We ran DFT-r2SCAN on an O atom (bonded to 2 In and 1 Ga; 3.56 Å from the defect) at interstitial H (charge -1; as H on metal; nearest metals In at 1.7 Å, Zn at 2.8 Å, Ga at 3.6 Å and Ga at 3.8 Å) in amorphous InGaZnO4 of low density (4.75 g/cm³) (remark: not checked against measurements; a learned potential made the glass; usually not the lowest form at this charge; without the cell's charged background, about 0.2 eV higher per unit of positive charge; with the core hole its sign may differ) and found that its O 1s XPS binding energy shift (initial-state approximation) referenced to the mean of all O sites in the defect-free film is 0.09 eV and its defect-induced initial-state shift in the O 1s binding energy of the same atom is -0.10 eV.

We ran DFT-r2SCAN on an O atom (bonded to 2 Ga and 1 Zn; 3.70 Å from the defect) at an O vacancy (charge 0; the missing O was bonded to 2 Ga and 2 Zn; nearest metals Ga at 1.5 Å, Ga at 1.7 Å, Zn at 2.5 Å, Zn at 2.6 Å and Ga at 3.3 Å) in gallium zinc oxide (amorphous, 5 Ga per 1 Zn) (remark: not checked against measurements; a learned potential made the glass; with the core hole its sign may differ) and found that its O 1s XPS binding energy shift (initial-state approximation) referenced to the mean of all O sites in the defect-free film is -0.65 eV and its defect-induced initial-state shift in the O 1s binding energy of the same atom is 0.08 eV.

When an O atom (bonded to 1 In, 1 Ga and 2 Zn; 3.19 Å from the defect) at an O vacancy holding one H (charge +1; as H on metal; the missing O was bonded to 1 Ga and 2 Zn; nearest metals Ga at 1.7 Å, Zn at 1.9 Å, Zn at 2.9 Å, Ga at 3.4 Å and Zn at 3.4 Å) in amorphous multicomponent oxide with In, Ga and Zn cations in a mole ratio of 1:1:4 is calculated with DFT-r2SCAN (remark: not checked against measurements; a learned potential made the glass; without the cell's charged background, about 0.2 eV higher per unit of positive charge; with the core hole its sign may differ), the O 1s XPS binding energy shift (initial-state approximation) referenced to the mean of all O sites in the defect-free film is -0.17 eV and the defect-induced initial-state shift in the O 1s binding energy of the same atom is 0.15 eV.

We ran DFT-r2SCAN on an O atom (bonded to 2 In, 1 Ga and 1 Zn; 3.89 Å from the defect) at an O vacancy holding one H (charge +1; as H on metal; the missing O was bonded to 3 In and 1 Ga; nearest metals In at 1.9 Å, In at 2.2 Å, In at 2.6 Å, Ga at 2.7 Å and In at 3.8 Å) in amorphous multicomponent oxide with In, Ga and Zn cations in a mole ratio of 3:2:1 (remark: not checked against measurements; a learned potential made the glass; without the cell's charged background, about 0.2 eV higher per unit of positive charge; with the core hole its sign may differ) and found that its O 1s XPS binding energy shift (initial-state approximation) referenced to the mean of all O sites in the defect-free film is -0.32 eV and its defect-induced initial-state shift in the O 1s binding energy of the same atom is -0.01 eV.

When an O atom (bonded to 4 In; 3.68 Å from the defect) at an O vacancy (charge +2; the missing O was bonded to 2 In and 2 Zn; nearest metals Zn at 2.2 Å, In at 2.4 Å, In at 2.5 Å, Zn at 2.7 Å and Ga at 3.4 Å) in amorphous In-Ga-Zn oxide (In:Ga:Zn = 3:1:1) is calculated with DFT-r2SCAN (remark: not checked against measurements; a learned potential made the glass; without the cell's charged background, about 0.2 eV higher per unit of positive charge; with the core hole its sign may differ), the O 1s XPS binding energy shift (initial-state approximation) referenced to the mean of all O sites in the defect-free film is -0.17 eV and the defect-induced initial-state shift in the O 1s binding energy of the same atom is -0.08 eV.

When an O atom (bonded to 1 In and 3 Zn; 3.27 Å from the defect) at an O vacancy holding one H (charge -1; as H on metal; the missing O was bonded to 1 In and 3 Zn; nearest metals Zn at 1.5 Å, Zn at 2.0 Å, Zn at 2.1 Å, In at 2.1 Å and In at 3.5 Å) in indium zinc oxide (amorphous, 1 In per 3 Zn) is calculated with DFT-r2SCAN (remark: not checked against measurements; a learned potential made the glass; it may ionize in a larger cell; metals trap two of the electrons, and in HSE06 such forms are almost never as stable as charge +1; without the cell's charged background, about 0.2 eV higher per unit of positive charge; with the core hole its sign may differ), the O 1s XPS binding energy shift (initial-state approximation) referenced to the mean of all O sites in the defect-free film is -0.38 eV and the defect-induced initial-state shift in the O 1s binding energy of the same atom is 0.15 eV.

When an O atom (bonded to 1 In and 2 Ga; 3.11 Å from the defect) at an O vacancy (charge +2; the missing O was bonded to 3 Ga; nearest metals Ga at 2.0 Å, Ga at 2.1 Å, Ga at 2.2 Å, Ga at 2.9 Å and Ga at 3.5 Å) in amorphous multicomponent oxide with In, Ga and Zn cations in a mole ratio of 1:4:1 is calculated with DFT-r2SCAN (remark: not checked against measurements; a learned potential made the glass; includes a lasting rearrangement of the glass; without the cell's charged background, about 0.2 eV higher per unit of positive charge; with the core hole its sign may differ), the O 1s XPS binding energy shift (initial-state approximation) referenced to the mean of all O sites in the defect-free film is 0.34 eV and the defect-induced initial-state shift in the O 1s binding energy of the same atom is 0.42 eV.

We ran DFT-r2SCAN on an O atom (bonded to 1 Ga and 3 Zn; 3.84 Å from the defect) at an O vacancy (charge 0; the missing O was bonded to 1 Ga and 3 Zn; nearest metals Ga at 1.6 Å, Zn at 1.8 Å, Zn at 2.5 Å, Zn at 2.7 Å and Ga at 3.6 Å) in gallium zinc oxide (amorphous, 1 Ga per 1 Zn) (remark: not checked against measurements; a learned potential made the glass; with the core hole its sign may differ) and found that its O 1s XPS binding energy shift (initial-state approximation) referenced to the mean of all O sites in the defect-free film is 0.45 eV and its defect-induced initial-state shift in the O 1s binding energy of the same atom is 0.26 eV.

We ran DFT-r2SCAN on an O atom (bonded to 4 In; 2.66 Å from the defect) at an O vacancy holding two H (charge +2; as one H on metal and a hydroxyl; the missing O was bonded to 3 In; nearest metals In at 2.1 Å, In at 2.1 Å, In at 2.3 Å, In at 3.4 Å and In at 3.6 Å) in amorphous In-Zn oxide (In:Zn = 5:1) (remark: not checked against measurements; a learned potential made the glass; includes a lasting rearrangement of the glass; without the cell's charged background, about 0.2 eV higher per unit of positive charge; with the core hole its sign may differ) and found that its O 1s XPS binding energy shift (initial-state approximation) referenced to the mean of all O sites in the defect-free film is 0.03 eV and its defect-induced initial-state shift in the O 1s binding energy of the same atom is 0.14 eV.

When an O atom (bonded to 1 In and 2 Zn; 3.97 Å from the defect) at interstitial H (charge +1; as a hydroxyl; nearest metals Zn at 2.4 Å, Zn at 2.5 Å, In at 2.6 Å, Ga at 2.6 Å and In at 2.7 Å) in amorphous In-Ga-Zn oxide (In:Ga:Zn = 1:3:2) is calculated with DFT-r2SCAN (remark: not checked against measurements; a learned potential made the glass; without the cell's charged background, about 0.2 eV higher per unit of positive charge; with the core hole its sign may differ), the O 1s XPS binding energy shift (initial-state approximation) referenced to the mean of all O sites in the defect-free film is -0.97 eV and the defect-induced initial-state shift in the O 1s binding energy of the same atom is -0.01 eV.

When an O atom (bonded to 1 Ga and 2 Zn; 3.73 Å from the defect) at an O vacancy holding two H (charge +2; as one H on metal and a hydroxyl; the missing O was bonded to 3 In and 1 Zn; nearest metals Zn at 1.9 Å, In at 2.0 Å, In at 2.3 Å, In at 2.9 Å and Zn at 3.7 Å) in amorphous In-Ga-Zn oxide (In:Ga:Zn = 1:1:2) is calculated with DFT-r2SCAN (remark: not checked against measurements; a learned potential made the glass; without the cell's charged background, about 0.2 eV higher per unit of positive charge; with the core hole its sign may differ), the O 1s XPS binding energy shift (initial-state approximation) referenced to the mean of all O sites in the defect-free film is -0.26 eV and the defect-induced initial-state shift in the O 1s binding energy of the same atom is 0.08 eV.

When an O atom (bonded to 1 In and 3 Ga; 3.26 Å from the defect) at interstitial H (charge -1; as a hydroxyl; nearest metals Ga at 2.5 Å, Ga at 2.6 Å, Ga at 2.6 Å, In at 2.9 Å and In at 2.9 Å) in amorphous multicomponent oxide with In, Ga and Zn cations in a mole ratio of 2:3:1 is calculated with DFT-r2SCAN (remark: not checked against measurements; a learned potential made the glass; it may ionize in a larger cell; metals trap two of the electrons, and in HSE06 such forms are almost never as stable as charge +1; without the cell's charged background, about 0.2 eV higher per unit of positive charge; with the core hole its sign may differ), the O 1s XPS binding energy shift (initial-state approximation) referenced to the mean of all O sites in the defect-free film is 0.50 eV and the defect-induced initial-state shift in the O 1s binding energy of the same atom is 0.03 eV.